| Formula | Symmetry | Case | Method | Result |
|---|---|---|---|---|
| CuHg2GaTe3S | Cm | - | r²SCAN | cell volume per atom 28.7 Å³ per atom |
| In2GaAlAs3P | Cm | under biaxial strain of +2% in the (001) plane, other dimensions fixed | r²SCAN | lowest Γ-point phonon frequency excluding acoustic modes (imaginary reported as negative) 56.43 cm⁻¹ |
| MgPbSe2 | P-3m1 | - | WC | harmonic mean of the directional hole effective masses 0.239 mₑ |
| CuAgGa2Se4 | I-4 | - | PET-OMAD-S (machine-learned potential) | G_H 21.49 GPa; E_Hill 57.80 GPa; maximum zone-centre vibrational frequency of the computational cell 241.8 cm⁻¹; mixing enthalpy with respect to I-42d CuGaSe2 and I-42d AgGaSe2 8.617 meV per atom; VRH Poisson's ratio 0.345; polycrystalline longitudinal sound velocity 3.992 km/s |